First-principles data

We ran rev-vdW-DF2 on O3 adsorbed on Ru(10-15) (remark: some starts fell apart, so it may be short-lived) and found that its shortest bond from adsorbate O to surface Ru is 1.91 Å and its O-O bond length within the adsorbate is 1.42 Å.
We ran rev-vdW-DF2//r2SCAN+rVV10 on the reaction O-Si(SiCl3)Cl2* + H2O → O-Si(SiCl3)Cl(OH)* + HCl (co-reactant's ligand exchange; following O-H* + Si2Cl6 → O-Si(SiCl3)Cl2* + HCl; the grafted Si is bonded to one O of the surface; SiCl3 = trichlorosilyl) on α-cristobalite SiO₂(101) surface with a single-silanol density of 4.9 nm⁻² (in-plane supercell area 1.63 nm²) (remark: r2SCAN+rVV10 missed its lab check on barriers) and found that its activation barrier (from the adsorbed state) is 0.54 eV, its transition-state energy (relative to the separated reactants) is -0.04 eV and its reverse barrier (from the adsorbed products) is 0.62 eV.
We ran LAK on r2SCAN geometries on a Ga atom (bonded to 5 O; 3.53 Å from the defect) at an O vacancy holding one H (charge -1; as H on metal; the missing O was bonded to 1 Ga and 2 Zn; nearest metals Zn at 1.3 Å, Zn at 1.6 Å, Ga at 1.7 Å, In at 3.1 Å and Zn at 3.5 Å) in a-InGaZnO₄ at a low density of 5.24 g/cm³ (remark: such values missed their lab check; a learned potential made the glass; metals trap two of the electrons, and in HSE06 such forms are almost never as stable as charge +1) and found that its quadrupole coupling C_Q of ⁷¹Ga is -11.5 MHz.
We ran hybrid DFT (HSE06) on Ni on Hf's site in monoclinic HfO2 (P21/c) (charge -2, spin 1, about C1 symmetry, nucleus: O with 1 Ni at 1.97 Å and 2 Hf at 1.97 to 2.06 Å, 1.97 Å from the atom with the most spin) and found that its principal ¹⁷O hyperfine value (smallest in size) is -19.2 MHz, its principal ¹⁷O hyperfine value (middle in size) is -19.4 MHz, its principal ¹⁷O hyperfine value (largest in size) is -34.2 MHz and its core-polarization part of the isotropic ¹⁷O hyperfine coupling is 3.09 MHz.
We ran DFT (r2SCAN) on the O_N-Mg_Al complex in w-aluminum nitride (net charge 0 e) (remark: such values missed their lab check) and found that its initial-state N 1s binding-energy shift from the perfect crystal (mean over 2 atoms 3.9 Å from the defect's centre) is 0.15 eV.
When a C atom (bonded to H and 2 C; one of 3 alike) of intact adsorbed pyridine on Si(100)-(2×1), with one F on each dimer atom (coverage 0.85 per nm²) is calculated with r2SCAN ΔSCF on r2SCAN+rVV10 geometries (remark: at best metastable, as a reacted form is lower; less sure, as electrons probably drifted into a level that the hole pulls down), the core-level C 1s binding energy (from the vacuum level of the adsorbate-free surface, calibrated to one measured line) is 291.70 eV.